surface-hydroxylated m-ZrO₂(1̄11) (4.5 OH_br/nm²), surface O atom (bonded to 3 Zr, and to Hf of the adsorbate; 0.9 Å below the adsorbate-free surface's top heavy atom) beside the adsorbed product of the step O-H* + Hf(NMe2)4 → O-Hf(NMe2)3* + HNMe2, coverage 0.75 × 10¹⁴ cm⁻²; PBEsol ΔSCF on r2SCAN+rVV10 geometries (remark: its lab check passed, but had no case like this; the product may have lower forms); oxygen 1s ionisation energy referred to the adsorbate-free surface's vacuum level after calibration against a single measured line: 534.77 eV; oxygen 1s core-electron binding energy shift (ΔCEBE) from the same level in the substrate: -0.06 eV
amorphous Ga₂O₃, O atom (bonded to 3 Ga; 3.68 Å from the defect) at an O vacancy holding two H (charge 0; as two H on metals; the missing O was bonded to 3 Ga; nearest metals Ga at 1.7 Å, Ga at 1.9 Å, Ga at 2.1 Å, Ga at 2.9 Å and Ga at 3.2 Å); LAK on r2SCAN geometries (remark: such values missed their lab check; a learned potential made the glass); oxygen-17 quadrupolar coupling C_Q: 5.50 MHz
gas-phase dissociative electron attachment e⁻ + ZnMe(hmds) → ZnMe⁻ + hmds, hmds: bis(trimethylsilyl)amido; r2SCAN-D4//ωB97X-D3(BJ) (remark: not checked against measurements); thermochemical threshold at 0 K: 3.14 eV
amorphous InGaZnO₄ generated with a cooling rate of 270 K/ps, Zn atom (bonded to 4 O and 1 H; to 4 O without the defect; 1.84 Å from the defect) at an O vacancy holding one H (charge +1; as H on metal; the missing O was bonded to 1 In, 1 Ga and 2 Zn; nearest metals Ga at 1.9 Å, Zn at 2.0 Å, In at 2.1 Å, Zn at 2.6 Å and Ga at 3.5 Å); r2SCAN meta-GGA (remark: not checked against measurements; a learned potential made the glass; without the cell's charged background, about 0.2 eV higher per unit of positive charge; with the core hole its sign may differ); Zn 1s XPS binding energy shift (initial-state approximation) referenced to the mean of all Zn sites in the defect-free film: 0.16 eV; initial-state Zn 1s core-level shift (CLS) from the same atom's binding energy in the pristine structure: 0.27 eV
rock-salt BeO, stress-free, space group Fm-3m, pseudocubic axes a ≤ b ≤ c, single domain at 0 K and fixed strain; DFT (PBEsol) (remark: this method missed its lab check; the rock-salt cell is probably only metastable; the soft mode is very sensitive to the pseudopotentials); zero-frequency relative permittivity along a: 214; zero-frequency dielectric constant for E ∥ b: 214; total (ionic + electronic) dielectric constant in the c direction: 214
amorphous HfSiO4, one H2O molecule, at one cell's bottleneck, centred 1.93 Å from the nearest atom of the undisturbed glass, closest contact H to O 1.71 Å; transition-state theory on r2SCAN+rVV10 (remark: not checked against measurements; a learned potential made the glass; may hold only below about 10^-9 Pa; for the intact gas, which may also react with the glass; the gas only turns or shifts at the saddle; the barrier is only a lower bound for its path; uncertain by an order of magnitude or more; a real film may be far more permeable); decimal logarithm of the permeability P (mol m⁻¹ s⁻¹ Pa⁻¹) of that simulation cell in the dilute-gas limit at 25 °C: -28.4
amorphous mixed oxide of indium, gallium and zinc in the atomic proportions 1:1:4, O atom (bonded to 1 Ga and 3 Zn; 2.67 Å from the defect) at an O vacancy (charge +2; the missing O was bonded to 1 In and 3 Zn; nearest metals Zn at 2.4 Å, Zn at 2.4 Å, Zn at 2.4 Å, In at 2.6 Å and Zn at 3.1 Å); r2SCAN meta-GGA (remark: such values missed their lab check; a learned potential made the glass; includes a lasting rearrangement of the glass); oxygen-17 quadrupolar coupling C_Q: 1.59 MHz; electric field gradient asymmetry parameter: 0.81
cubic AlN (110) slab model (rock salt, Fm-3m, 10 cation layers, no substrate), clean slab; HSE06 on r2SCAN+rVV10 geometries (remark: not checked against measurements); surface energy per unit area (mean of both faces): 3.52 J/m2; total energy with respect to the bulk wurtzite structure (space group P63mc): 817.9 meV per cation; energy of the crystal that it was cut from relative to the bulk wurtzite (P63mc) phase: 313.3 meV per cation; magnitude of the vacuum-level offset between the two faces: 0.01 eV